{"formula": "amorphous SiO2 with 4.1 Si-CH3 per nm²", "case": "Hf atom (in Cl3Hf; bonded to 3 Cl, and to O of the surface) of reacted HfCl4 (split into Cl3Hf (on O) and Cl (on Si)), coverage 0.69 per nm²", "xc": "r2SCAN+rVV10", "remark": "one small patch, and a learned potential made the glass; other products may be lower", "minimum Hf–Cl bond length [angstrom]": 2.31, "largest bond length d(Hf–Cl) [angstrom]": 2.33, "Hf–O bond length to the surface [angstrom]": 1.89, "height z (z = 0 at the top heavy atom of the adsorbate-free surface) [angstrom]": 1.4}
{"formula": "bare monoclinic ZrO2(-111)", "case": "Hf atom (in Cl2Hf; bonded to 2 Cl, and to 3 O of the surface) of the adsorbed product of the step HfCl3* → HfCl2* + Cl* (earlier: HfCl4 dissociates at its bond to Cl), coverage 0.75 per nm²", "xc": "r2SCAN+rVV10", "remark": "the product may have lower forms", "minimum Hf–Cl bond length [angstrom]": 2.33, "largest bond length d(Hf–Cl) [angstrom]": 2.53, "distance from Hf to the nearest surface O atom [angstrom]": 1.99, "max. Hf-O bond length (adsorbate-substrate) [angstrom]": 2.07, "height z (z = 0 at the top heavy atom of the adsorbate-free surface) [angstrom]": 1.0}